Task: estimate the r2SCAN result for a neutral palladium-on-bismuth antisite (PdBi) (site 3 of 3) in Sr2Pd3AgBi4 (P-4m2) (cell size N_atoms = 30).
Answer: mean radial shift ⟨Δr⟩ of the defect's first neighbours (negative if inward) -0.177 Å and max. displacement of host atoms 0.377 Å

Task: estimate the r2SCAN result for a neutral V vacancy in GeCr2VSe6 (R3) (40-atom cell).
Answer: mean radial shift ⟨Δr⟩ of the defect's first neighbours (negative if inward) -0.021 Å and max. displacement of host atoms 0.249 Å

Task: estimate the r2SCAN result for a neutral Hf vacancy (site 1 of 2) in Hf2ZrN2 (R3m) (35-atom cell).
Answer: mean radial shift ⟨Δr⟩ of the defect's first neighbours (negative if inward) 0.059 Å and max. displacement of host atoms 0.091 Å

Task: estimate the HSE06 result for a neutral aluminum vacancy (VAl) (site 5 of 6) in aluminum oxide (Pm) (cell size N_atoms = 30).
Answer: mean radial shift ⟨Δr⟩ of the defect's first neighbours (negative if inward) 0.188 Å and max. displacement of host atoms 0.371 Å

Task: estimate the r2SCAN+D3(BJ) result for a neutral tellurium vacancy (VTe) (next to 2 Ga) in BiSb2GaTe6 (P1) (cell size N_atoms = 30).
Answer: mean radial shift ⟨Δr⟩ of the defect's first neighbours (negative if inward) 1.201 Å and max. displacement of host atoms 1.274 Å

Task: estimate the r2SCAN result for a neutral oxygen vacancy (VO) (site 2 of 2) in Ba2RuAlO6 (R-3m) (cell size N_atoms = 40) (remark: not the ground state).
Answer: mean radial shift ⟨Δr⟩ of the defect's first neighbours (negative if inward) 0.240 Å and max. displacement of host atoms 0.342 Å

Q: What does r2SCAN give for a neutral germanium vacancy (VGe) (site 5 of 9) in SnGe9Si2 (Cm) (cell size N_atoms = 36)?
A: The mean radial shift ⟨Δr⟩ of the defect's first neighbours (negative if inward) is -0.161 Å and the max. displacement of host atoms is 0.264 Å.

Task: estimate the r2SCAN+D3(BJ) result for a neutral molybdenum vacancy (VMo) (site 4 of 4) in Mo4SSe6Te (Pm) (cell size N_atoms = 24) (remark: doubtful: the cell, or its vacuum, may be too small for this result).
Answer: mean radial shift ⟨Δr⟩ of the defect's first neighbours (negative if inward) 0.028 Å and max. displacement of host atoms 0.472 Å

Q: What does r2SCAN give for a neutral titanium vacancy (VTi) (next to 7 Rh and 1 Ti) in Ti4Rh3 (R-3) (cell size N_atoms = 28)?
A: The mean radial shift ⟨Δr⟩ of the defect's first neighbours (negative if inward) is -0.003 Å and the max. displacement of host atoms is 0.117 Å.

Task: estimate the r2SCAN result for a neutral Pd-on-Mg antisite in MgPd4In3 (I4/mmm) (32-atom cell).
Answer: mean radial shift ⟨Δr⟩ of the defect's first neighbours (negative if inward) 0.031 Å and max. displacement of host atoms 0.092 Å

Task: estimate the r2SCAN result for a neutral hafnium-on-titanium antisite (HfTi) in HfWTi2O8 (Cmmm) (cell size N_atoms = 24).
Answer: mean radial shift ⟨Δr⟩ of the defect's first neighbours (negative if inward) 0.069 Å and max. displacement of host atoms 0.096 Å

Q: What does PBEsol give for a neutral calcium vacancy (VCa) (site 2 of 2) in Ca2YAgSe4 (P2/m) (cell size N_atoms = 32)?
A: The mean radial shift ⟨Δr⟩ of the defect's first neighbours (negative if inward) is 0.078 Å and the max. displacement of host atoms is 0.654 Å.

Task: estimate the r2SCAN result for a neutral yttrium-on-potassium antisite (YK) (site 2 of 2) in K2YBiS4 (P2/m) (cell size N_atoms = 32).
Answer: mean radial shift ⟨Δr⟩ of the defect's first neighbours (negative if inward) -0.261 Å and max. displacement of host atoms 0.329 Å

Task: estimate the r2SCAN result for a neutral scandium vacancy (VSc) (12-fold site) in Sc6IrSb2 (P31m) (cell size N_atoms = 27).
Answer: mean radial shift ⟨Δr⟩ of the defect's first neighbours (negative if inward) -0.082 Å and max. displacement of host atoms 0.387 Å

Task: estimate the r2SCAN result for a neutral molybdenum-on-tungsten antisite (MoW) (site 3 of 3) in NbW6Mo (P4/mmm) (cell size N_atoms = 32).
Answer: mean radial shift ⟨Δr⟩ of the defect's first neighbours (negative if inward) -0.003 Å and max. displacement of host atoms 0.007 Å

Q: What does r2SCAN give for a neutral copper vacancy (VCu) (site 1 of 4) in Pt2AuCu9 (P4/mmm) (cell size N_atoms = 48)?
A: The mean radial shift ⟨Δr⟩ of the defect's first neighbours (negative if inward) is -0.020 Å and the max. displacement of host atoms is 0.069 Å.

Task: estimate the r2SCAN result for a neutral silver vacancy (VAg) (4-fold site) in La2Ag3Zn4In (P-4m2) (cell size N_atoms = 30).
Answer: mean radial shift ⟨Δr⟩ of the defect's first neighbours (negative if inward) -0.048 Å and max. displacement of host atoms 0.235 Å

Task: estimate the r2SCAN result for a neutral Cd vacancy in CdSnAs2 (P-4m2) (32-atom cell).
Answer: mean radial shift ⟨Δr⟩ of the defect's first neighbours (negative if inward) -0.340 Å and max. displacement of host atoms 0.373 Å

Task: estimate the r2SCAN result for a neutral In vacancy in CaAg5In (I-4m2) (28-atom cell).
Answer: mean radial shift ⟨Δr⟩ of the defect's first neighbours (negative if inward) -0.065 Å and max. displacement of host atoms 0.173 Å

Q: What does r2SCAN give for a neutral germanium vacancy (VGe) (next to 2 Co and 4 Fe) in Fe5CoGe6 (P2/m) (cell size N_atoms = 24)?
A: The mean radial shift ⟨Δr⟩ of the defect's first neighbours (negative if inward) is 0.007 Å and the max. displacement of host atoms is 0.246 Å.

Q: What does r2SCAN give for a neutral carbon vacancy (VC) (site 1 of 2) in ZrNb2C3 (Immm) (cell size N_atoms = 30)?
A: The mean radial shift ⟨Δr⟩ of the defect's first neighbours (negative if inward) is 0.095 Å and the max. displacement of host atoms is 0.133 Å.

Task: estimate the r2SCAN result for a neutral silicon vacancy (VSi) (site 3 of 5) in SnSi5C2Ge4 (P1) (cell size N_atoms = 24) (remark: doubtful: the result may have an error that comes from the set-up or the analysis).
Answer: mean radial shift ⟨Δr⟩ of the defect's first neighbours (negative if inward) 0.347 Å

Q: What does r2SCAN give for a neutral tin-on-aluminum antisite (SnAl) in Hf5AlSn2 (C2/c) (cell size N_atoms = 32)?
A: The mean radial shift ⟨Δr⟩ of the defect's first neighbours (negative if inward) is 0.061 Å and the max. displacement of host atoms is 0.071 Å.

Task: estimate the r2SCAN result for a neutral palladium-on-iron antisite (PdFe) in Fe4Pt3Pd (P4/mmm) (cell size N_atoms = 32).
Answer: mean radial shift ⟨Δr⟩ of the defect's first neighbours (negative if inward) 0.021 Å and max. displacement of host atoms 0.043 Å

Q: What does r2SCAN give for a neutral carbon vacancy (VC) (next to 3 Al and 3 Ti) in Al4Ti3C6 (R-3m) (cell size N_atoms = 52)?
A: The mean radial shift ⟨Δr⟩ of the defect's first neighbours (negative if inward) is 0.102 Å and the max. displacement of host atoms is 0.109 Å.

Q: What does r2SCAN give for a neutral lanthanum vacancy (VLa) in BaLa2FeS5 (I4/mcm) (cell size N_atoms = 36)?
A: The mean radial shift ⟨Δr⟩ of the defect's first neighbours (negative if inward) is 0.122 Å and the max. displacement of host atoms is 0.227 Å.

Task: estimate the r2SCAN result for a neutral Pd vacancy (site 3 of 6) in Pd15CuIn4 (P4/mmm) (40-atom cell).
Answer: mean radial shift ⟨Δr⟩ of the defect's first neighbours (negative if inward) -0.034 Å and max. displacement of host atoms 0.061 Å

Task: estimate the r2SCAN result for a neutral arsenic vacancy (VAs) (site 1 of 2) in Al6P3As2Sb (Cm) (cell size N_atoms = 36).
Answer: mean radial shift ⟨Δr⟩ of the defect's first neighbours (negative if inward) -0.177 Å and max. displacement of host atoms 0.773 Å

Task: estimate the r2SCAN result for a neutral oxygen vacancy (VO) (site 2 of 3) in La6NO5 (C2/m) (cell size N_atoms = 36).
Answer: mean radial shift ⟨Δr⟩ of the defect's first neighbours (negative if inward) 0.062 Å and max. displacement of host atoms 0.071 Å

Q: What does PBEsol give for a neutral cobalt vacancy (VCo) in NbMnCoGa (F-43m) (cell size N_atoms = 32)?
A: The mean radial shift ⟨Δr⟩ of the defect's first neighbours (negative if inward) is -0.081 Å and the max. displacement of host atoms is 0.124 Å.

Task: estimate the r2SCAN result for a neutral tungsten vacancy (VW) (site 2 of 2) in TaW4Ir5 (P4/mmm) (cell size N_atoms = 40).
Answer: mean radial shift ⟨Δr⟩ of the defect's first neighbours (negative if inward) -0.037 Å and max. displacement of host atoms 0.124 Å

Q: What does r2SCAN give for a neutral indium vacancy (VIn) in Zr5In3 (P63/mcm) (cell size N_atoms = 32)?
A: The mean radial shift ⟨Δr⟩ of the defect's first neighbours (negative if inward) is -0.041 Å and the max. displacement of host atoms is 0.169 Å.